| Compound | Space group | Case | Functional | Remark | Result |
|---|---|---|---|---|---|
| rhombohedral Cs4BiTaCl12 | R-3m, No. 166 | +1% biaxial strain parallel to (0001) | PW91 | - | harmonic mean of the directional hole effective masses 3.572 m0 |
| PbFCl-type SrFBr | - | - | GGA-PBEsol | doubtful | harmonic mean of the directional hole effective masses 1.171 m0 |
| trigonal Si6GeC5 | P31m, No. 157 | under uniaxial strain of +1.5% in the [11-20] direction | r2SCAN meta-GGA | - | harmonic mean of the directional hole effective masses 0.520 m0; strain energy per atom 3.210 meV/atom; σ (uniaxial, tension positive) 5.885 GPa |
| BiFe2AlO6 | R3 | - | SCAN | - | harmonic mean of the directional hole effective masses 1.347 m0; max. atomic spin moment ms 3.985 Bohr magnetons |
| tetragonal GeSi4C5 | I-4, No. 82 | -3% [110] uniaxial strain, lateral dimensions fixed | GGA-PBEsol | - | harmonic mean of the directional hole effective masses 0.487 m0; σ (uniaxial, tension positive) -14.27 GPa |
| tetragonal MgLa2O4 | I4/mmm, No. 139 | - | LDA (VWN) | - | harmonic mean of the directional hole effective masses 1.737 m0 |
| Cs2CuScI6 | Fm-3m | - | WC | - | harmonic mean of the directional hole effective masses 0.641 m0 |
| monoclinic AgInSSe | Cc, No. 9 | - | mBJ | - | harmonic mean of the directional hole effective masses 0.459 m0 |
| rhombohedral ScInN2 | R-3m, No. 166 | under uniaxial strain of -3% in the [0001] direction | GGA-PBE | - | harmonic mean of the directional hole effective masses 0.596 m0; strain energy per atom 11.26 meV/atom; σ (uniaxial, tension positive) -9.511 GPa |
| rhombohedral K2SrC2O6 | R-3m, No. 166 | at the lattice parameters of K2CaC2O6 | GGA-PBEsol | doubtful | harmonic mean of the directional hole effective masses 2.326 m0 |
| monoclinic InGaP2 | Cm, No. 8 | under uniaxial strain of -0.75% in the [100] direction | GGA-PBE | - | harmonic mean of the directional hole effective masses 0.189 m0; strain energy per atom 0.441 meV/atom; σ (uniaxial, tension positive) -0.750 GPa |
| rhombohedral LuAl2GaO6 | R3, No. 146 | - | GGA-PBEsol | doubtful | harmonic mean of the directional hole effective masses 2.013 m0 |
| rhombohedral GeSi7 | R3m, No. 160 | -0.75% biaxial strain parallel to (0001) | GGA-PBEsol | - | harmonic mean of the directional hole effective masses 0.203 m0; strain energy per atom 1.594 meV/atom; average in-plane stress (tensile positive) -1.645 GPa |
| La2YAlO6 | P-6m2 | - | GGA-PBE | doubtful | harmonic mean of the directional hole effective masses 2.426 m0 |
| Mg3CdZn4O8 | Pm | +1.5% shear strain between [001] and [010] | GGA-PBE | - | harmonic mean of the directional hole effective masses 0.713 m0; strain energy per atom 0.355 meV/atom; shear stress 0.581 GPa |
| orthorhombic MgZn5O6 | C222, No. 21 | - | r2SCAN+rVV10 | - | harmonic mean of the directional hole effective masses 0.650 m0 |